[scalar-relativistic CCSD(T)] neutral Cl atom interacting with a neutral Sr atom in vacuum, lowest-energy state found, with respect to the isolated atoms (remark: not checked against measurements): interaction potential at an internuclear distance of 2.2 Å = -2.975 eV
[scalar-relativistic MP2] neutral Cu atom interacting with a neutral Nb atom in vacuum, lowest-energy state found, with respect to the isolated atoms (remark: not checked against measurements): interaction potential at an internuclear distance of 0.3 Å = 7682.6 eV, interaction potential at an internuclear distance of 0.35 Å = 5155.9 eV, interaction potential at an internuclear distance of 0.4 Å = 3588.9 eV, interaction potential at an internuclear distance of 0.45 Å = 2553.6 eV, interaction potential at an internuclear distance of 0.5 Å = 1870.2 eV, interaction potential at an internuclear distance of 0.6 Å = 1028.8 eV
[scalar-relativistic MP2] an isolated pair of neutral P and Tl atoms, lowest electronic state found, relative to the separate atoms (remark: not checked against measurements; lacks spin-orbit coupling, which matters here): interaction potential at an internuclear distance of 1 Å = 140.0 eV, interaction potential at an internuclear distance of 1.1 Å = 89.11 eV, interaction potential at an internuclear distance of 1.2 Å = 57.49 eV, interaction potential at an internuclear distance of 1.3 Å = 37.24 eV, interaction potential at an internuclear distance of 1.4 Å = 23.93 eV, interaction potential at an internuclear distance of 1.5 Å = 15.07 eV
[scalar-relativistic Hartree-Fock] neutral Mg atom interacting with a neutral Cr atom in vacuum, lowest-energy state found, with respect to the isolated atoms (remark: not checked against measurements): interaction potential at an internuclear distance of 0.45 Å = 833.9 eV, interaction potential at an internuclear distance of 0.5 Å = 610.7 eV, interaction potential at an internuclear distance of 0.6 Å = 356.2 eV, interaction potential at an internuclear distance of 0.7 Å = 228.9 eV, interaction potential at an internuclear distance of 0.8 Å = 154.5 eV, interaction potential at an internuclear distance of 0.9 Å = 102.3 eV
[scalar-relativistic Hartree-Fock] neutral Na atom interacting with a neutral Sc atom in vacuum, lowest-energy state found, with respect to the isolated atoms (remark: not checked against measurements): interaction potential at an internuclear distance of 1.5 Å = 10.95 eV, interaction potential at an internuclear distance of 1.6 Å = 8.039 eV, interaction potential at an internuclear distance of 1.8 Å = 4.739 eV, interaction potential at an internuclear distance of 2 Å = 3.041 eV, interaction potential at an internuclear distance of 2.2 Å = 2.062 eV, interaction potential at an internuclear distance of 2.4 Å = 1.446 eV
[scalar-relativistic r²SCAN] neutral C atom interacting with a neutral K atom in vacuum, lowest-energy state found, with respect to the isolated atoms (remark: not checked against measurements): interaction potential at an internuclear distance of 1.4 Å = 4.628 eV, interaction potential at an internuclear distance of 1.5 Å = 3.100 eV, interaction potential at an internuclear distance of 1.6 Å = 2.013 eV, interaction potential at an internuclear distance of 1.8 Å = 0.160 eV, interaction potential at an internuclear distance of 2 Å = -1.326 eV, interaction potential at an internuclear distance of 2.2 Å = -2.078 eV
[scalar-relativistic MP2] an isolated pair of neutral Zr and In atoms, lowest electronic state found, relative to the separate atoms (remark: not checked against measurements): interaction potential at an internuclear distance of 1.5 Å = 31.50 eV, interaction potential at an internuclear distance of 1.6 Å = 21.54 eV, interaction potential at an internuclear distance of 2 Å = 4.048 eV, interaction potential at an internuclear distance of 2.2 Å = 0.849 eV, interaction potential at an internuclear distance of 2.4 Å = -0.604 eV
[scalar-relativistic CCSD(T)] an isolated pair of neutral Mg and Sc atoms, lowest electronic state found, relative to the separate atoms (remark: not checked against measurements; less sure, as one determinant describes the pair poorly): interaction potential at an internuclear distance of 1 Å = 72.51 eV, interaction potential at an internuclear distance of 1.1 Å = 49.33 eV, interaction potential at an internuclear distance of 2.4 Å = 1.236 eV, interaction potential at an internuclear distance of 2.6 Å = 0.923 eV, interaction potential at an internuclear distance of 2.8 Å = 0.367 eV
[scalar-relativistic MP2] an isolated pair of neutral Be and Co atoms, lowest electronic state found, relative to the separate atoms (remark: not checked against measurements; less sure, as one determinant describes the pair poorly): interaction potential at an internuclear distance of 1.3 Å = 4.777 eV, interaction potential at an internuclear distance of 1.4 Å = 2.706 eV
[scalar-relativistic LDA] neutral Co atom interacting with a neutral Tc atom in vacuum, lowest-energy state found, with respect to the isolated atoms (remark: not checked against measurements): interaction potential at an internuclear distance of 2 Å = -4.302 eV
[scalar-relativistic LDA] neutral Tc atom interacting with a neutral Ta atom in vacuum, lowest-energy state found, with respect to the isolated atoms (remark: not checked against measurements; lacks spin-orbit coupling, which matters here): interaction potential at an internuclear distance of 1.8 Å = -7.387 eV, interaction potential at an internuclear distance of 2 Å = -8.184 eV
[scalar-relativistic MP2] neutral Ag atom interacting with a neutral La atom in vacuum, lowest-energy state found, with respect to the isolated atoms (remark: not checked against measurements): interaction potential at an internuclear distance of 1.2 Å = 108.6 eV, interaction potential at an internuclear distance of 1.3 Å = 69.80 eV, interaction potential at an internuclear distance of 1.4 Å = 45.16 eV, interaction potential at an internuclear distance of 2 Å = 2.498 eV, interaction potential at an internuclear distance of 2.2 Å = -0.187 eV, interaction potential at an internuclear distance of 2.4 Å = -1.396 eV
[scalar-relativistic ωB97M-V] neutral Cr atom interacting with a neutral Rb atom in vacuum, lowest-energy state found, with respect to the isolated atoms (remark: not checked against measurements): interaction potential at an internuclear distance of 2 Å = 2.494 eV, interaction potential at an internuclear distance of 2.2 Å = 1.036 eV, interaction potential at an internuclear distance of 2.4 Å = 0.204 eV, interaction potential at an internuclear distance of 2.6 Å = -0.307 eV, interaction potential at an internuclear distance of 2.8 Å = -0.617 eV
[scalar-relativistic Hartree-Fock] an isolated pair of neutral Be and O atoms, lowest electronic state found, relative to the separate atoms (remark: not checked against measurements): interaction potential at an internuclear distance of 0.05 Å = 6746.4 eV, interaction potential at an internuclear distance of 0.07 Å = 4339.4 eV, interaction potential at an internuclear distance of 0.1 Å = 2630.4 eV, interaction potential at an internuclear distance of 0.125 Å = 1874.1 eV, interaction potential at an internuclear distance of 0.15 Å = 1389.5 eV, interaction potential at an internuclear distance of 0.2 Å = 820.8 eV
[scalar-relativistic r²SCAN] an isolated pair of neutral Mo and Sn atoms, lowest electronic state found, relative to the separate atoms (remark: not checked against measurements): interaction potential at an internuclear distance of 0.8 Å = 596.5 eV, interaction potential at an internuclear distance of 0.9 Å = 368.0 eV, interaction potential at an internuclear distance of 1 Å = 237.2 eV, interaction potential at an internuclear distance of 1.1 Å = 157.1 eV, interaction potential at an internuclear distance of 1.2 Å = 105.3 eV, interaction potential at an internuclear distance of 1.3 Å = 70.97 eV
[scalar-relativistic Hartree-Fock] an isolated pair of neutral Cu and Ba atoms, lowest electronic state found, relative to the separate atoms (remark: not checked against measurements): interaction potential at an internuclear distance of 0.7 Å = 745.5 eV, interaction potential at an internuclear distance of 0.8 Å = 446.5 eV, interaction potential at an internuclear distance of 0.9 Å = 268.4 eV, interaction potential at an internuclear distance of 1 Å = 164.6 eV, interaction potential at an internuclear distance of 1.1 Å = 103.9 eV, interaction potential at an internuclear distance of 1.2 Å = 67.26 eV